formula & system & functional & remark & ΔM_spin of the FM slab upon adsorption [μB per molecule] \\
\hline
bare Co(0001) surface & ordered monolayer of the thiol C2H6S (R-SH → RS* + ½ H2, R = ethyl), grafting density 4.76 molecules/nm², 1 per simulation cell & rev-vdW-DF2 & not checked against measurements; uncertain by about 0.2 μB & -0.6 \\